DFT results

The etch step (*O)3SiF + Cl2(g) → (*O)2SiClF + *OCl (Cl2 breaking the Si-O back bond) on hydroxylated (101) face of α-cristobalite (SiO₂) bearing 4.9 Q³ silanols per nm² (lateral cell size: 1.63 nm²) was studied in r2SCAN+rVV10 (remark: not checked against measurements), where its ΔE_ads prior to reaction (< 0 when bound) equals -0.39 eV, its E_rxn (product minus isolated reactants) equals 1.82 eV and its reaction energy at the most favourable site found (product relative to separated reactants) equals 1.65 eV.